{"compound": "ZnMg5O6", "space_group": "Cmmm", "system": "(010) surface, 12.7 Å film", "method": "PBE+D3(BJ)", "electron affinity [eV]": 1.76}
{"compound": "ordered As2S1.5Se1.5", "space_group": "Cm", "system": "freestanding sheet, 1 layer", "method": "DFT-LDA", "electron affinity [eV]": 4.74}